Task: estimate the HSE result for Cs2GeTe4Zn in I-42m.
Answer: volume 38.3 Å³ per atom

Q: What does rSCAN give for Ni6GeSi2 in P-6 (remark: doubtful: it relaxed to a cell whose proportions differ from the given one's by over 8%)?
A: The volume is 11.2 Å³ per atom.

Q: What does r²SCAN give for BeCdSSe in P3m1?
A: The volume is 21.0 Å³ per atom.

Q: What does SOGGA give for CN2Nb2W in Amm2?
A: The volume is 10.5 Å³ per atom.

Q: What does HSE give for CuHf2NbRu2 in P4mm?
A: The volume is 16.3 Å³ per atom.

Q: What does optB88-vdW give for Au4BaPt in Cmmm (at 2 GPa)?
A: The volume is 21.5 Å³ per atom.

Q: What does rSCAN give for MgO3Zn2 in P3m1?
A: The volume is 11.8 Å³ per atom.

Task: estimate the DFT-LDA result for FHgO2Sb in P21/m.
Answer: volume 14.5 Å³ per atom